At the RPBE level, an isolated Hf adatom at the A-type step (square microfacet) of Pt(111) (remark: the same calculation in r2SCAN+rVV10 missed its lab check on barriers; the adatom is metastable, as it's lower once it enters or rearranges the surface) shows an upper-terrace diffusion barrier (hopping) of 0.139 eV, an edge-diffusion activation barrier at the lower step edge (hop mechanism) of 0.741 eV, a downhill hopping barrier across the step, from the upper edge of 1.030 eV, a step-edge (Ehrlich–Schwoebel) barrier for interlayer hopping, descent saddle minus terrace saddle of 0.893 eV, an interlayer diffusion barrier by the exchange (push-out) mechanism, from the upper step edge of 0.030 eV and an Ehrlich–Schwoebel barrier for exchange (step-descent saddle energy minus terrace saddle energy) of -0.107 eV.
According to PBEsol, one Fe adatom at the triangular-microfaceted B step of the Ag(111) surface (remark: the same calculation in r2SCAN+rVV10 missed its lab check on barriers) has an upper-terrace diffusion barrier (hopping) of 0.066 eV, an edge-diffusion activation barrier at the lower step edge (hop mechanism) of 0.406 eV, a downhill hopping barrier across the step, from the upper edge of 0.570 eV, a step-edge (Ehrlich–Schwoebel) barrier for interlayer hopping, descent saddle minus terrace saddle of 0.517 eV, an interlayer diffusion barrier by the exchange (push-out) mechanism, from the upper step edge of 0.082 eV and an Ehrlich–Schwoebel barrier for exchange (step-descent saddle energy minus terrace saddle energy) of 0.028 eV.